Computed values

crystal & space group & system & method & remark & result \\
\hline
free-standing (010) slab of monoclinic (P21/c) Hf$_{0.5}$Zr$_{0.5}$O$_2$ with 6 cation layers & - & Hf planes alternating with Zr planes, H$_2$O coverage: 4 per 27 Å² cell on each face & HSE06 on r²SCAN+rVV10 geometries & not checked against measurements; some molecules are loosely bound and turn easily; sensitive to the arrangement of H; the k-mesh can miss a band edge & electron affinity from the bulk band edge for the surface with the higher vacuum level 2.24 eV; electron affinity measured from the bulk E$_C$ to the lower of the two surface vacuum levels 1.02 eV \\
4H-SiC & - & point defect $\mathrm{N_{i}}$, net magnetization 0 μB (q = +1), 1 μB (q = 0) & DD-r²SCAN & such values missed their lab check & luminescence band width at 0 K for capture of an electron by the defect with charge +1 0.48 eV \\
a-HfO$_2$ with an OH site density of 6.7 sites/nm² & - & reaction O-[C3H9Si]* + HfCpCl3 → O-Hf(C5H5)Cl2* + [C3H9Si]Cl (HfCpCl3 = trichloro(cyclopentadienyl)hafnium) at a full inhibitor layer of (dimethylamino)trimethylsilane (bound by SiMe3(NMe2) + H* → SiC3H9* + C2H7N; 2.5 per nm²), lateral cell area 1.19 nm², under 10 Pa of gas & transition-state theory on HSE06-D3(BJ)//r²SCAN+rVV10 & not checked against measurements; from a constrained structure, not a true saddle; one patch of a glass that a learned potential made; the products lie above the transition state; with estimated vibrations & lg(r$_{net}$ / s⁻¹) per site, competing pathways excluded, T = 150 °C -0.1; lg(r$_{net}$ / s⁻¹) per site, competing pathways excluded, T = 250 °C 0.3; lg(r$_{net}$ / s⁻¹) per site, competing pathways excluded, T = 350 °C 0.1 \\
amorphous InGaZnO4 of low density (5.53 g/cm³) & - & In atom (with a share of the trapped electrons; neighbours O at 2.12, 2.21, 2.24 and 2.42 Å; nearest metal In at 2.77 Å; 4.03 Å from the defect) at interstitial H (charge -1; as a hydroxyl; nearest metals Zn at 2.4 Å, Zn at 2.4 Å, Ga at 2.5 Å, In at 2.9 Å and Ga at 2.9 Å) & LAK on r²SCAN geometries & such values missed their lab check, which had only other elements; a learned potential made the glass; metals trap two of the electrons, and in HSE06 such forms are almost never as stable as charge +1; includes a lasting rearrangement of the glass & QCC C_Q for In-115 -353 MHz; η$_Q$ 0.14 \\
amorphous oxide with a metal composition of In:Ga:Zn = 5:1:3 & - & O atom (bonded to 1 Ga and 2 Zn; 2.44 Å from the defect) at interstitial H (charge -1; as H on metal; nearest metals Zn at 1.7 Å, Zn at 1.8 Å, Zn at 1.9 Å, In at 3.3 Å and In at 3.3 Å) & DFT (r2SCAN) & such values missed their lab check; a learned potential made the glass; usually not the lowest form at this charge & ¹⁷O NMR quadrupolar coupling parameter C_Q 3.55 MHz; η$_Q$ 0.74 \\
dissociation of adsorbed O$_2$ into 2 adsorbed O atoms on Ru(0001) at an O precoverage of 5.9 nm⁻² & - & 1.02 nm² surface supercell & harmonic transition-state theory on optB88-vdW//rev-vdW-DF2 & the same calculation in rev-vdW-DF2 missed its lab check on clean surfaces' barriers; any barrier to entering the layer is left out; no saddle, as the path falls straight to the products & log10 of the reactive sticking probability at 300 °C, assuming no blocking by the layer 0.0 \\
a shorted capacitor of wurtzite Al0.67Sc0.33N (0001) between Nb(110) electrodes & - & 8 cation planes thick, ordered alloy with zigzag chains of the rarer cation, bcc Nb strained to fit the film, abrupt single-domain model, at the interface that the polarization points toward & r²SCAN+rVV10 & not checked against measurements; the electrode is strained by up to 5.1% & areal density of Sc(film)–Nb(electrode) contacts 13.3 per nm²; shortest Sc(film)–Nb(electrode) distance 3.01 angstrom; avg. contact length, film Sc to electrode Nb 3.29 angstrom \\
β-Si$_3$N$_4$(0001) surface with 6.0 NH$_2$/nm² and 6.0 NH/nm² & - & reaction N-SiH2Cl* + NH3 → N-SiH2(NH2)* + HCl (co-reactant's ligand exchange; following N-H* + SiH2Cl2 → N-SiH2Cl* + HCl; the grafted Si is bonded to one NH of the surface), surface cell area 1.50 nm² & transition-state theory on HSE06-D3(BJ)//r²SCAN+rVV10 & r2SCAN+rVV10 missed its lab check on barriers; the products lie above the transition state & base-10 logarithm of the per-site rate (s⁻¹, per free site) of barrier crossing from the gas at 1 Torr and 100 °C -1.7; base-10 logarithm of the per-site rate (s⁻¹, per free site) of barrier crossing from the gas at 1 Torr and 200 °C -0.9; base-10 logarithm of the per-site rate (s⁻¹, per free site) of barrier crossing from the gas at 1 Torr and 300 °C -0.3; base-10 logarithm of the per-site rate (s⁻¹, per free site) of barrier crossing from the gas at 1 Torr and 400 °C 0.1; log10 of the rate coefficient in s⁻¹ for crossing the barrier out of the adsorbed state at 100 °C 4.6; log10 of the rate coefficient in s⁻¹ for crossing the barrier out of the adsorbed state at 200 °C 6.1 \\
amorphous oxide of In and Ga in the atomic ratio 1:1 & - & O atom (bonded to 3 In and 1 Ga; 2.95 Å from the defect) at interstitial H (charge -1; as H on metal; nearest metals Ga at 1.7 Å, In at 2.0 Å, Ga at 2.7 Å, In at 3.3 Å and In at 3.3 Å) & LAK on r²SCAN geometries & such values missed their lab check; a learned potential made the glass; usually not the lowest form at this charge & ¹⁷O NMR quadrupolar coupling parameter C_Q 1.65 MHz \\
Si-I & - & point defect $\mathrm{In_{Si}}$, charge 0, spin 1/2, about Cs symmetry, nucleus: Si with 4 Si at 2.33 to 2.36 Å, 2.33 Å from the atom with the most spin & PBEsol on HSE06 geometries & the cell is far too small for this state & net unpaired spin inside the atomic Voronoi polyhedron 0.013 electrons \\
tetragonal GeO$_2$ & - & $\mathrm{v_{Ge}}$-$\mathrm{H_{i}}$, charge -2, spin 1/2, about Cs symmetry, nucleus: O with 2 Ge at 1.91 to 1.92 Å, with the most spin & PBEsol on HSE06 geometries & - & ¹⁷O isotropic hyperfine coupling constant -20.1 MHz; anisotropic ¹⁷O hyperfine coupling constant b (A∥ = a + 2b) -82.4 MHz; eQV_zz/h at the ¹⁷O nucleus -5.73 MHz; net unpaired spin inside the atomic Voronoi polyhedron 0.561 electrons \\
gaseous RhMe(CO)3 & - & name: tricarbonyl(methyl)rhodium & B2GP-PLYP-D3(BJ)//ωB97X-D3(BJ) & not checked against measurements & ionisation energy (vertical) 8.65 eV; adiabatic ionization energy (AIE) 8.49 eV; electron affinity (vertical) 0.74 eV; adiabatic electron affinity E$_{ea}$ 1.00 eV; vertical photodetachment energy of the anion 1.10 eV \\
(110) surface of molybdenum with a 2×1 superstructure of oxygen in threefold hollows at half-monolayer coverage & - & C atom (in C5HF6O2; bonded to O and 2 C; one of 2 alike) of reacted hexafluoroacetylacetone (enol) (split into C5HF6O2 (on Mo) and H (on O)), 0.89 nm⁻² coverage & RPBE ΔSCF on r²SCAN+rVV10 geometries & its lab check passed, but had no case like this; other products may be lower & C 1s BE (vs. E$_F$, one-point calibration to experiment) 284.70 eV \\
the gas-phase dissociation BH3(SMe2) → BH2(SMe2) + H & - & - & B2GP-PLYP-D3(BJ)//ωB97X-D3(BJ) & not checked against measurements & 0 K bond dissociation energy 3.94 eV \\
amorphous In-Ga-Zn oxide (In:Ga:Zn = 1:1:2) & - & Ga atom (bonded to 4 O; 3.13 Å from the defect) at interstitial H (charge -1; as H on metal; nearest metals Zn at 1.7 Å, In at 1.9 Å, Zn at 2.3 Å, Zn at 2.9 Å and Ga at 3.1 Å) & DFT (r2SCAN) & such values missed their lab check; a learned potential made the glass; usually not the lowest form at this charge; includes a lasting rearrangement of the glass & ⁷¹Ga quadrupolar coupling constant C_Q 16.3 MHz; η$_Q$ 0.28 \\
AlN & P6$_3$mc, no. 186 & ordered substitutional alloy with Ga occupying 1/6 of the Al sites, wurtzite phase, neutral Al$_5$GaN$_6$ cell with P31m symmetry, sheared on the (10$\bar{1}$0) plane in the [$\bar{1}$2$\bar{1}$0] direction, all other stresses relaxed to zero & DFT (r2SCAN) & - & Al-N bond length (most elongated bond of this type) under a shear strain of 0% 1.894 angstrom; Al-N bond length (most elongated bond of this type) under a shear strain of 1.4% 1.897 angstrom; Al-N bond length (most elongated bond of this type) under a shear strain of 3.5% 1.901 angstrom; Al-N bond length (most elongated bond of this type) under a shear strain of 7% 1.909 angstrom; Al-N bond length (most elongated bond of this type) under a shear strain of 10.5% 1.917 angstrom; Al-N bond length (most elongated bond of this type) under a shear strain of 14% 1.925 angstrom \\
conversion of HF + Sn(OH)$_3$(OIn(OH)$_2$(H$_2$O)) to In(OH)$_3$(H$_2$O) + SnF(OH)$_3$ in water & - & pure water as a continuum only, non-dissociated solutes at 1 mol/L & PBE0-D3(BJ)/SMD//B3LYP-D4 & checked against only a few measurements; the continuum hydrates HF too weakly & reaction Gibbs energy Δ$_r$G at 25 °C -22.1 kJ mol⁻¹ \\
amorphous oxide with a metal composition of In:Ga:Zn = 3:2:1 & - & Ga atom (bonded to 6 O; 3.62 Å from the defect) at interstitial H (charge -1; as H on metal; nearest metals In at 1.9 Å, In at 2.0 Å, Ga at 2.8 Å, Ga at 3.0 Å and In at 3.5 Å) & HSE06 on r²SCAN geometries & such values missed their lab check; a learned potential made the glass; the structure isn't a minimum in HSE06; usually not the lowest form at this charge & ⁷¹Ga quadrupolar coupling constant C_Q 8.4 MHz \\
amorphous In-Zn oxide (In:Zn = 5:1) & - & O atom (neighbours Zn at 2.03 Å (which has 4 O), In at 2.15 Å (5 O), In at 2.28 Å (5 O), In at 2.32 Å (5 O); 2.6 Å from the defect) at an O vacancy (charge +2; the missing O was bonded to 4 In and 1 Zn; nearest metals Zn at 2.2 Å, In at 2.5 Å, In at 2.6 Å, In at 2.7 Å and In at 2.8 Å) & DFT (r2SCAN) & such values missed their lab check; a learned potential made the glass & ¹⁷O NMR quadrupolar coupling parameter C_Q 1.29 MHz; η$_Q$ 0.71 \\
NiCl2(10-14) with one added NiCl2 unit & - & reaction Ni(TMEDA)* + 2 Cl* → NiCl2(TMEDA)(g) (TMEDA = tetramethylethylenediamine) at the added Ni atom (originally bonded to 4 Cl), 1.44 nm² cell & RPBE//r²SCAN+rVV10 & not checked against measurements & etch product desorption energy -0.38 eV \\
substitutional Mo on the Ta site in amorphous Ta$_{50}$C$_{25}$N$_{25}$ & - & averaged over sites & DFT (r2SCAN) & a learned potential made the glass & net Bader charge of Mo 0.92 e; volume assigned to molybdenum by Bader partitioning of the charge density 14.3 Å³; magnetic moment per Mo atom 0.0 μB; shortest Mo–X distance (X = any atom) 2.08 angstrom \\
reaction TaFCl(g) + e⁻ → TaCl(g) + F⁻(g) & - & - & ωB97M-V//ωB97X-D3(BJ) & not checked against measurements; includes a large, rough spin-orbit shift; a ground state's spin is unsure & 0 K thermochemical limit for the reaction 3.11 eV \\
Si in place of one Cu atom 2.5 Å below the Cu(110) surface & - & - & rev-vdW-DF2 & this method missed its lab check on pure metals & substitution energy E$_{sub}$ (Si on the Cu site, elemental solid reference states) -0.19 eV; segregation energy ΔE$_{seg}$ referenced to a like site 3.7 Å beneath the surface (negative values favour this site) 0.01 eV \\
dehydrated a-SiO$_2$ (strained, exposed Si sites, 1.4 free OH nm⁻²) & - & O atom (bonded to H and C; accepting an H bond from O, donating an H bond to O) of intact adsorbed acetylacetone (enol), 0.69 nm⁻² coverage & r²SCAN ΔSCF on r²SCAN+rVV10 geometries & not checked against measurements; one small patch, and a learned potential made the glass; the surface is metastable, as it has a lower form; at best metastable, as a reacted form is lower & core-level O 1s binding-energy shift (relative to O bonded to H and C in gaseous Hacac) 0.91 eV; initial-state part of the O 1s shift (relative to O bonded to H and C in gaseous Hacac) 1.95 eV; final-state (screening) part of the O 1s shift (relative to O bonded to H and C in gaseous Hacac) -1.04 eV \\